Calculated properties

Formula, Symmetry, Theory, Result, experimental value
FeI2, Ibam, r2SCAN+rVV10, net magnetization 0.00 μB/atom, -
BiRbS6Th2, "C2/m, monoclinic", HSE06+D3, ΔHf -1.60 eV per atom, -
Li3N, "Fm-3m, cubic", HSE, ΔHf -0.24 eV per atom, Li3N (P6/mmm): formation enthalpy -165 kJ/mol (298 K)
Cs3Mn2O8, "R-3m, rhombohedral", r²SCAN, ΔHf -1.74 eV per atom, -
Sr2MnTiO6, Fm-3m, r²SCAN, atomic volume 11.4 Å³/atom, -
AgI2In, "I4/mcm, tetragonal", HSE, ΔHf -0.45 eV per atom, -
Ca2NiO6Rh, "P21/c, monoclinic", r²SCAN, atomic volume 10.7 Å³/atom, -
Co2Sc6Sn, "Immm, orthorhombic", GGA-PBE, ΔHf -0.40 eV per atom, -